First-principles data

| crystal | space group | functional | result |
|---|---|---|---|
| Y6In3O | Cmc21 | r2SCAN | number of 2p electrons per oxygen atom in filled states 4.8; O 2p-band center vs. E_F (occupied states) -5.85 eV |
| ordered TiI2.5Br0.5 | Amm2, No. 38 | r²SCAN+U+rVV10 | number of 3d electrons per titanium atom in filled states 2.6; DOS-weighted average of E − E_VBM over occupied Ti 3d states -1.95 eV; number of 5p electrons per iodine atom in filled states 5.3; DOS-weighted average of E − E_VBM over occupied I 5p states -2.07 eV; number of 4p electrons per bromine atom in filled states 5.4; DOS-weighted average of E − E_VBM over occupied Br 4p states -3.14 eV |